DFT results

Task: estimate the DFT (r2SCAN) result for Ni3Fe (#59) (remark: doubtful: it includes the strain energy of another functional's geometry).
Answer: energy per atom referenced to the R-3m structure -81.97 meV atom⁻¹

Q: What does vdW-DF-cx give for NaBiS2 (sodium bismuth sulfide) (#141)?
A: The energy per atom referenced to the R-3m structure is 35.16 meV atom⁻¹.

Q: What does vdW-DF-cx give for ordered Hf0.5Zr0.5O2 (#65) (remark: doubtful: it includes the strain energy of another functional's geometry)?
A: The energy per atom referenced to the R-3m structure is 17.18 meV atom⁻¹.

Q: What does MS2 give for Sb (antimony) (#221) (remark: doubtful: it includes the strain energy of another functional's geometry)?
A: The energy per atom referenced to the R-3m structure is 39.98 meV atom⁻¹.